compound, space group, functional, result
Pd3 Sn2, "Ibam, no. 72", DFT (r2SCAN), Drude plasma energy ħΩ_p 4.74 eV; rms band velocity at the Fermi level 6.15 ×10⁵ m/s; figure of merit ρ0λ 14.6 ×10⁻¹⁶ Ω m²; lowest Drude plasma frequency 4.27 eV; largest principal plasma frequency 5.10 eV; ρλ product along the best axis 13.2 ×10⁻¹⁶ Ω m²
Co3 Pd1 Sb8, "P2/m, no. 10", DFT (r2SCAN), Co 3d PDOS per atom integrated over occupied states 8.0; DOS-weighted average of E − EF over occupied Co 3d states -1.63 eV; Pd 4d PDOS per atom integrated over occupied states 9.2; DOS-weighted average of E − EF over occupied Pd 4d states -3.99 eV; Sb 5s PDOS per atom integrated over occupied states 1.7; DOS-weighted average of E − EF over occupied Sb 5s states -9.34 eV
Bi1 Br2 O2 Y1, "P4mm, no. 99", r2SCAN+rVV10, electron effective mass in the ab plane 0.26 m_0; electron m* (∥ c) 0.47 m_0
CaPdAs, P63/mmc, DFT (r2SCAN), volume-normalized absorption cross section of a small nanosphere in water (400–700 nm) 24 μm²/μm³; volume-normalized absorption cross section of a small nanosphere in water (700–1350 nm) 8.6 μm²/μm³
As2 Rh1, "Pnnm, no. 58", DFT (r2SCAN), N(EF) 0.29 per eV per atom
Ga1 Mn1 S4 Sc1, "Pnma, no. 62", DFT (r2SCAN), C44 35.5 GPa; C55 34.3 GPa; C66 31.6 GPa
Ga1 Sn1 Zr2, "P21/m, no. 11", DFT (r2SCAN), Drude plasma energy ħΩ_p 3.40 eV; rms band velocity at the Fermi level 4.70 ×10⁵ m/s; figure of merit ρ0λ 20.5 ×10⁻¹⁶ Ω m²; lowest Drude plasma frequency 2.46 eV; largest principal plasma frequency 4.49 eV; ρλ product along the best axis 11.8 ×10⁻¹⁶ Ω m²
Li4CuH5, R-3m, DFT (r2SCAN), minimum Cu–H interatomic distance 1.91 Å; minimum Li–H interatomic distance 1.98 Å
Co1 Pt2 Ti3, "P4/mmm, no. 123", DFT (r2SCAN), Ti 3d PDOS per atom integrated over occupied states 2.9; DOS-weighted average of E − EF over occupied Ti 3d states -2.34 eV; Co 3d PDOS per atom integrated over occupied states 7.8; DOS-weighted average of E − EF over occupied Co 3d states -2.79 eV; Pt 5d PDOS per atom integrated over occupied states 8.9; DOS-weighted average of E − EF over occupied Pt 5d states -4.33 eV
Sn1 Te2 Y3, "C2/c, no. 15", r2SCAN+rVV10, tin electric field gradient (Vzz) -1.86 ×10²¹ V/m²; asymmetry parameter of the electric field gradient at Sn 0.17
Ir2FeAl, P4/mmm, DFT (r2SCAN), position of the reflectivity dip 720 nm; reflectance at the dip 48 %
B2 La3 N3 Ni2, "I4/mmm, no. 139", DFT (r2SCAN), spectral reflectance R(λ) at 450 nm 35 %; spectral reflectance R(λ) at 550 nm 34 %; spectral reflectance R(λ) at 633 nm 29 %; spectral reflectance R(λ) at 650 nm 28 %
In2 La1 Pd8, "C2/m, no. 12", DFT (r2SCAN), volume-normalized absorption cross section of a small nanosphere in water (400–700 nm) 18 μm²/μm³; volume-normalized absorption cross section of a small nanosphere in water (700–1350 nm) 5.7 μm²/μm³
La2 Pt1 Zn1, "Amm2, no. 38", DFT (r2SCAN), volume-normalized absorption cross section of a small nanosphere in water (400–700 nm) 26 μm²/μm³; volume-normalized absorption cross section of a small nanosphere in water (700–1350 nm) 5.3 μm²/μm³
Cd2 Cl3 I1, "C2/m, no. 12", r2SCAN+rVV10, mean Bader basin volume V_Bader of Cd 16.6 Å3; mean Bader basin volume V_Bader of I 42.1 Å3; mean Bader basin volume V_Bader of Cl 30.7 Å3
Ir1 Zn5, "Cmmm, no. 65", DFT (r2SCAN), heat of formation -0.17 eV atom⁻¹
Mg1 Ru2 Si2, "I4/mmm, no. 139", DFT (r2SCAN), Drude plasma energy ħΩ_p 3.03 eV; rms band velocity at the Fermi level 5.51 ×10⁵ m/s; figure of merit ρ0λ 31.3 ×10⁻¹⁶ Ω m²; lowest Drude plasma frequency 2.57 eV; largest principal plasma frequency 3.24 eV; ρλ product along the best axis 26.2 ×10⁻¹⁶ Ω m²
Mg2 Sc1, "I41/amd, no. 141", DFT (r2SCAN), ρλ along the worst axis 41.1 ×10⁻¹⁶ Ω m²
Ca3IrIn3Ge2, P-62m, DFT (r2SCAN), heat of formation -0.64 eV atom⁻¹
Ac1 Au1 Mg2, "Cmcm, no. 63", DFT (r2SCAN), average net Bader charge per Ac atom 1.27 e; average net Bader charge per Mg atom 0.95 e; average net Bader charge per Au atom -3.17 e
Cl2 F2 K2 Pb1, "I4/mmm, no. 139", r2SCAN+rVV10, ab-plane hole mass 0.41 m_0
Sr5LaAg6, Immm, DFT (r2SCAN), interband imaginary permittivity ε″ at 0.5 eV 59; interband imaginary permittivity ε″ at 0.75 eV 17; interband imaginary permittivity ε″ at 1 eV 8.9; interband imaginary permittivity ε″ at 1.25 eV 5.4; interband imaginary permittivity ε″ at 1.5 eV 4.2; interband imaginary permittivity ε″ at 2 eV 7.2
Ag1 Au4 Ba5, "P4/mmm, no. 123", DFT (r2SCAN), average net Bader charge per Ba atom 1.21 e; average net Bader charge per Ag atom -1.05 e; average net Bader charge per Au atom -1.25 e
B1 K3 O12 S3, "Ibca, no. 73", DFT (r2SCAN), volume 14.9 Å³/atom
K4 Mn1 Np3 Te8, "R-3m, no. 166", r2SCAN+rVV10, partial DOS of Mn 3d states at EF per eV and Mn atom 0.047; partial DOS of Np 6d states at EF per eV and Np atom 0.054; partial DOS of Np 5f states at EF per eV and Np atom 0.34; partial DOS of Te 5s states at EF per eV and Te atom 0.002; partial DOS of Te 5p states at EF per eV and Te atom 0.13
C10H7Cu3I2N2S, "C2/m, no. 12", r2SCAN+rVV10, mh* (DOS) 4.1 m_0; effective valence band density of states (300 K) 2.1e+20 per cm³; VB1–VB2 splitting 0.14 eV
Ca1 Ce1 Pt4, "F-43m, no. 216", DFT (r2SCAN), interband imaginary permittivity ε″ at 0.5 eV 35; interband imaginary permittivity ε″ at 0.75 eV 57; interband imaginary permittivity ε″ at 1 eV 45; interband imaginary permittivity ε″ at 1.25 eV 29; interband imaginary permittivity ε″ at 1.5 eV 30; interband imaginary permittivity ε″ at 2 eV 20
Ag2 O6 Pd1 Tl2, "C2/m, no. 12", DFT (r2SCAN), heat of formation -0.52 eV atom⁻¹
CsCO2N5, C2/c, DFT (r2SCAN), heat of formation -0.15 eV atom⁻¹
Co1 La2, "C2/m, no. 12", DFT (r2SCAN), mean Bader basin volume V_Bader of La 32.0 Å3; mean Bader basin volume V_Bader of Co 21.8 Å3
Au1 Ga1 La4, "P21/m, no. 11", DFT (r2SCAN), average net Bader charge per La atom 0.85 e; average net Bader charge per Au atom -1.73 e; average net Bader charge per Ga atom -1.68 e
Ca1 Hf2 Pt2, "I4/mmm, no. 139", DFT (r2SCAN), mean Bader basin volume V_Bader of Ca 14.9 Å3; mean Bader basin volume V_Bader of Hf 16.1 Å3; mean Bader basin volume V_Bader of Pt 33.0 Å3